First-principles data

gaseous MnCp(CO)(NCMe), name: (acetonitrile)(carbonyl)(cyclopentadienyl)manganese
functional: binary-encounter-Bethe (BEB) theory on Hartree-Fock orbitals with an ωB97M-V threshold
remark: not checked against measurements; a ground state's spin is unsure
total electron-impact ionization cross section at 8 eV: 0.424 Å²
total electron-impact ionization cross section at 10 eV: 1.27 Å²
total electron-impact ionization cross section at 12 eV: 2.30 Å²
total electron-impact ionization cross section at 15 eV: 3.95 Å²
total electron-impact ionization cross section at 20 eV: 7.98 Å²
total electron-impact ionization cross section at 30 eV: 14.8 Å²

gaseous In(SiH3)2, name: bis(silyl)indium
functional: binary-encounter-Bethe (BEB) theory on G0W0 levels//ωB97X-D3(BJ)
remark: not checked against measurements
total electron-impact ionization cross section at 8 eV: 0.227 Å²
total electron-impact ionization cross section at 10 eV: 0.935 Å²
total electron-impact ionization cross section at 12 eV: 1.79 Å²
total electron-impact ionization cross section at 15 eV: 4.21 Å²
total electron-impact ionization cross section at 20 eV: 7.82 Å²
total electron-impact ionization cross section at 30 eV: 12.1 Å²

gaseous LuMe2, name: dimethyllutetium
functional: binary-encounter-Bethe (BEB) theory on G0W0 levels//ωB97X-D3(BJ)
remark: not checked against measurements
total electron-impact ionization cross section at 8 eV: 0.394 Å²
total electron-impact ionization cross section at 10 eV: 0.987 Å²
total electron-impact ionization cross section at 12 eV: 1.86 Å²
total electron-impact ionization cross section at 15 eV: 3.47 Å²
total electron-impact ionization cross section at 20 eV: 6.17 Å²
total electron-impact ionization cross section at 30 eV: 9.61 Å²

gaseous Ir(acac)2, name: bis(acetylacetonato)iridium
functional: binary-encounter-Bethe (BEB) theory on Hartree-Fock orbitals with an ωB97M-V threshold
remark: not checked against measurements
total electron-impact ionization cross section at 8 eV: 0.0988 Å²
total electron-impact ionization cross section at 10 eV: 0.719 Å²
total electron-impact ionization cross section at 12 eV: 2.05 Å²

gaseous TaMe4, name: tetramethyltantalum
functional: binary-encounter-Bethe (BEB) theory on G0W0 levels//ωB97X-D3(BJ)
remark: not checked against measurements; a structure keeps a stray imaginary mode
total electron-impact ionization cross section at 8 eV: 0.386 Å²
total electron-impact ionization cross section at 10 eV: 0.798 Å²
total electron-impact ionization cross section at 12 eV: 1.93 Å²
total electron-impact ionization cross section at 15 eV: 4.39 Å²
total electron-impact ionization cross section at 20 eV: 9.15 Å²
total electron-impact ionization cross section at 30 eV: 15.3 Å²

gaseous Mo(vtms)(CO)5, name: pentacarbonyl(vinyltrimethylsilane)molybdenum
functional: binary-encounter-Bethe (BEB) theory on Hartree-Fock orbitals with an ωB97M-V threshold
remark: not checked against measurements
total electron-impact ionization cross section at 8 eV: 0.0676 Å²
total electron-impact ionization cross section at 10 eV: 0.900 Å²
total electron-impact ionization cross section at 12 eV: 1.97 Å²
total electron-impact ionization cross section at 15 eV: 4.25 Å²
total electron-impact ionization cross section at 20 eV: 10.2 Å²
total electron-impact ionization cross section at 30 eV: 21.0 Å²

gaseous Cu(nacnac)(PF3), name: (N,N'-dimethyl-2,4-pentanediiminato)(trifluorophosphine)copper
functional: binary-encounter-Bethe (BEB) theory on G0W0 levels//ωB97X-D3(BJ)
remark: not checked against measurements
total electron-impact ionization cross section at 8 eV: 0.269 Å²
total electron-impact ionization cross section at 10 eV: 1.05 Å²
total electron-impact ionization cross section at 12 eV: 2.17 Å²
total electron-impact ionization cross section at 15 eV: 4.58 Å²
total electron-impact ionization cross section at 20 eV: 10.6 Å²
total electron-impact ionization cross section at 30 eV: 20.4 Å²

gaseous Cu(nacnac)(NCMe), name: (acetonitrile)(N,N'-dimethyl-2,4-pentanediiminato)copper
functional: binary-encounter-Bethe (BEB) theory on G0W0 levels//ωB97X-D3(BJ)
remark: not checked against measurements
total electron-impact ionization cross section at 8 eV: 0.377 Å²
total electron-impact ionization cross section at 10 eV: 1.25 Å²
total electron-impact ionization cross section at 12 eV: 2.47 Å²
total electron-impact ionization cross section at 15 eV: 5.39 Å²
total electron-impact ionization cross section at 20 eV: 12.3 Å²
total electron-impact ionization cross section at 30 eV: 22.5 Å²

gaseous W(CO)5(PH3), name: pentacarbonyl(phosphine)tungsten
functional: binary-encounter-Bethe (BEB) theory on G0W0 levels//ωB97X-D3(BJ)
remark: not checked against measurements
total electron-impact ionization cross section at 8 eV: 0.0888 Å²
total electron-impact ionization cross section at 10 eV: 1.30 Å²
total electron-impact ionization cross section at 12 eV: 2.45 Å²
total electron-impact ionization cross section at 15 eV: 4.30 Å²
total electron-impact ionization cross section at 20 eV: 9.52 Å²
total electron-impact ionization cross section at 30 eV: 17.6 Å²

gaseous Hf(NMe2)3(O2CH), name: tris(dimethylamido)(formato)hafnium
functional: binary-encounter-Bethe (BEB) theory on Hartree-Fock orbitals with an ωB97M-V threshold
remark: not checked against measurements
total electron-impact ionization cross section at 8 eV: 0.0522 Å²
total electron-impact ionization cross section at 10 eV: 0.660 Å²
total electron-impact ionization cross section at 12 eV: 1.62 Å²
total electron-impact ionization cross section at 15 eV: 3.95 Å²
total electron-impact ionization cross section at 20 eV: 10.1 Å²
total electron-impact ionization cross section at 30 eV: 20.0 Å²

gaseous TiCpCl, name: chloro(cyclopentadienyl)titanium
functional: binary-encounter-Bethe (BEB) theory on G0W0 levels//ωB97X-D3(BJ)
remark: not checked against measurements
total electron-impact ionization cross section at 8 eV: 0.0969 Å²
total electron-impact ionization cross section at 10 eV: 0.496 Å²
total electron-impact ionization cross section at 12 eV: 1.63 Å²
total electron-impact ionization cross section at 15 eV: 4.06 Å²
total electron-impact ionization cross section at 20 eV: 8.26 Å²
total electron-impact ionization cross section at 30 eV: 14.1 Å²

gaseous GeBr, name: bromogermylidyne radical
functional: binary-encounter-Bethe (BEB) theory on G0W0 levels//ωB97X-D3(BJ)
remark: not checked against measurements
total electron-impact ionization cross section at 8 eV: 0.129 Å²
total electron-impact ionization cross section at 10 eV: 0.575 Å²
total electron-impact ionization cross section at 12 eV: 1.33 Å²
total electron-impact ionization cross section at 15 eV: 3.01 Å²
total electron-impact ionization cross section at 20 eV: 5.22 Å²
total electron-impact ionization cross section at 30 eV: 7.61 Å²

gaseous Pd(PMe3), name: (trimethylphosphine)palladium
functional: binary-encounter-Bethe (BEB) theory on G0W0 levels//ωB97X-D3(BJ)
remark: not checked against measurements
total electron-impact ionization cross section at 8 eV: 0.490 Å²
total electron-impact ionization cross section at 10 eV: 2.05 Å²
total electron-impact ionization cross section at 12 eV: 3.63 Å²
total electron-impact ionization cross section at 15 eV: 6.42 Å²
total electron-impact ionization cross section at 20 eV: 11.4 Å²
total electron-impact ionization cross section at 30 eV: 17.9 Å²

gaseous Mo(OH)2, name: dihydroxomolybdenum
functional: binary-encounter-Bethe (BEB) theory on G0W0 levels//ωB97X-D3(BJ)
remark: not checked against measurements
total electron-impact ionization cross section at 8 eV: 0.00242 Å²
total electron-impact ionization cross section at 10 eV: 0.482 Å²
total electron-impact ionization cross section at 12 eV: 1.12 Å²
total electron-impact ionization cross section at 15 eV: 2.54 Å²
total electron-impact ionization cross section at 20 eV: 4.70 Å²
total electron-impact ionization cross section at 30 eV: 7.44 Å²

gaseous Mo(Me-amd)2, name: bis(N,N'-dimethylacetamidinato)molybdenum
functional: binary-encounter-Bethe (BEB) theory on G0W0 levels//ωB97X-D3(BJ)
remark: not checked against measurements
total electron-impact ionization cross section at 8 eV: 0.996 Å²
total electron-impact ionization cross section at 10 eV: 2.87 Å²
total electron-impact ionization cross section at 12 eV: 5.22 Å²
total electron-impact ionization cross section at 15 eV: 9.46 Å²
total electron-impact ionization cross section at 20 eV: 18.1 Å²
total electron-impact ionization cross section at 30 eV: 29.9 Å²

gaseous YS, name: yttrium monosulfide
functional: binary-encounter-Bethe (BEB) theory on G0W0 levels//ωB97X-D3(BJ)
remark: not checked against measurements
total electron-impact ionization cross section at 8 eV: 0.494 Å²
total electron-impact ionization cross section at 10 eV: 2.27 Å²
total electron-impact ionization cross section at 12 eV: 4.24 Å²
total electron-impact ionization cross section at 15 eV: 6.50 Å²
total electron-impact ionization cross section at 20 eV: 8.89 Å²
total electron-impact ionization cross section at 30 eV: 11.1 Å²

gaseous Hf(NEt2)3, name: tris(diethylamido)hafnium
functional: binary-encounter-Bethe (BEB) theory on G0W0 levels//ωB97X-D3(BJ)
remark: not checked against measurements
total electron-impact ionization cross section at 8 eV: 1.03 Å²
total electron-impact ionization cross section at 10 eV: 2.70 Å²
total electron-impact ionization cross section at 12 eV: 4.62 Å²
total electron-impact ionization cross section at 15 eV: 9.83 Å²
total electron-impact ionization cross section at 20 eV: 20.8 Å²
total electron-impact ionization cross section at 30 eV: 36.2 Å²

gaseous Rh(allyl)2, name: bis(allyl)rhodium
functional: binary-encounter-Bethe (BEB) theory on G0W0 levels//ωB97X-D3(BJ)
remark: not checked against measurements
total electron-impact ionization cross section at 8 eV: 0.107 Å²
total electron-impact ionization cross section at 10 eV: 1.11 Å²
total electron-impact ionization cross section at 12 eV: 2.68 Å²
total electron-impact ionization cross section at 15 eV: 5.59 Å²
total electron-impact ionization cross section at 20 eV: 10.8 Å²
total electron-impact ionization cross section at 30 eV: 17.9 Å²

gaseous Co(C2Me2)(CO)(NO), name: (2-butyne)(carbonyl)(nitrosyl)cobalt
functional: binary-encounter-Bethe (BEB) theory on Hartree-Fock orbitals with an ωB97M-V threshold
remark: not checked against measurements; its ionization threshold is unsure; spin-contaminated
total electron-impact ionization cross section at 8 eV: 0.0262 Å²
total electron-impact ionization cross section at 10 eV: 0.243 Å²

gaseous FeCpMe(CO), name: carbonyl(cyclopentadienyl)(methyl)iron
functional: binary-encounter-Bethe (BEB) theory on Hartree-Fock orbitals with an ωB97M-V threshold
remark: not checked against measurements
total electron-impact ionization cross section at 8 eV: 0.0376 Å²
total electron-impact ionization cross section at 12 eV: 1.54 Å²

gaseous GeH2(SMe2), name: (dimethyl sulfide)dihydridogermanium
functional: binary-encounter-Bethe (BEB) theory on G0W0 levels//ωB97X-D3(BJ)
remark: not checked against measurements
total electron-impact ionization cross section at 8 eV: 0.0242 Å²
total electron-impact ionization cross section at 10 eV: 0.793 Å²
total electron-impact ionization cross section at 12 eV: 2.03 Å²
total electron-impact ionization cross section at 15 eV: 4.04 Å²
total electron-impact ionization cross section at 20 eV: 7.65 Å²
total electron-impact ionization cross section at 30 eV: 12.3 Å²

gaseous AlMe(OEt), name: ethoxo(methyl)aluminium
functional: binary-encounter-Bethe (BEB) theory on G0W0 levels//ωB97X-D3(BJ)
remark: not checked against measurements
total electron-impact ionization cross section at 8 eV: 0.0731 Å²
total electron-impact ionization cross section at 10 eV: 0.426 Å²
total electron-impact ionization cross section at 12 eV: 0.998 Å²
total electron-impact ionization cross section at 15 eV: 2.53 Å²
total electron-impact ionization cross section at 20 eV: 5.79 Å²
total electron-impact ionization cross section at 30 eV: 10.3 Å²

gaseous SiH2(NMe2), name: (dimethylamido)dihydridosilicon
functional: binary-encounter-Bethe (BEB) theory on G0W0 levels//ωB97X-D3(BJ)
remark: not checked against measurements
total electron-impact ionization cross section at 8 eV: 0.108 Å²
total electron-impact ionization cross section at 10 eV: 0.500 Å²
total electron-impact ionization cross section at 12 eV: 1.06 Å²
total electron-impact ionization cross section at 15 eV: 2.38 Å²
total electron-impact ionization cross section at 20 eV: 5.29 Å²
total electron-impact ionization cross section at 30 eV: 9.38 Å²

gaseous AlH(nPr), name: hydrido(propyl)aluminium
functional: binary-encounter-Bethe (BEB) theory on G0W0 levels//ωB97X-D3(BJ)
remark: not checked against measurements
total electron-impact ionization cross section at 8 eV: 0.107 Å²
total electron-impact ionization cross section at 10 eV: 0.544 Å²
total electron-impact ionization cross section at 12 eV: 1.19 Å²
total electron-impact ionization cross section at 15 eV: 2.87 Å²
total electron-impact ionization cross section at 20 eV: 6.01 Å²
total electron-impact ionization cross section at 30 eV: 10.1 Å²